DFT results

r2SCAN run on ordered PbS0.2Te0.8 (R-3m, rhombohedral), (11-20) facet, 6.7 Å thick film finished: VBM depth below vacuum = 4.43 eV
PBEsol run on MgRu2Ge2 (I4/mmm), (100) surface, 4.2 Å film finished: surface energy = 1.73 J m-2
r2SCAN run on barium gold copper arsenide Ba2AuCu3As4 (C222, orthorhombic), Sn dopant on an As site (site 1 of 3), site fraction 1/12 finished: mean density of states in a window of roughly ±0.4 eV centred on EF = 0.350 states/eV per atom
HSE06+D3 run on HgPtCl6 (C2/m) finished: V/N = 25.7 Å³ per atom
PBEsol run on cesium sodium chromium fluoride Cs2NaCrF6 (Fm-3m, cubic), (110) facet, 12.2 Å thick film finished: magnetic moment = 0.30 μ_B/atom
HISS run on intermetallic IrCuAl6 (P4/mmm, tetragonal), neutral vacant Ir site, cell size N_atoms = 32 finished: mean density of states in a window of roughly ±0.4 eV centred on EF = 0.283 states/eV per atom
r2SCAN run on ordered Hf0.2Zr0.1Ti0.7Zn (I4mm, tetragonal) finished: formation energy = -0.24 eV/atom
rev-vdW-DF2 run on ordered SrSi0.25Ge0.75 (Pmm2, orthorhombic), Al dopant on a Ge site (site 1 of 3), site fraction 1/12 (remark: doubtful: it includes the strain energy of another functional's geometry) finished: energy of substitution = 0.65 eV
PBEsol run on A15 V3Pd, Ca dopant on a vanadium site, 4.17% Ca doping finished: a = 4.788 Å, mean dopant–neighbour distance over the 14 closest atoms = 2.870 Å, relative variation of the volume per atom = 2.417 %
PBEsol run on Mn3Ga, (10-10) film, about 9 Å thick (remark: not the ground state; doubtful: the cells may be in different spin or electronic states, so their differences needn't come from the stated change) finished: WF = 4.68 eV
r2SCAN run on SC16 GaAs finished: formation energy = -0.29 eV/atom; vs experiment: GaAs (F-43m): formation enthalpy -71 kJ/mol (298 K)
LDA run on intermetallic Ag5Al, film, in (10-10) orientation,, ~9 Å slab cut parallel to the {11-20} planes of the hexagonal parent structure finished: WF = 4.71 eV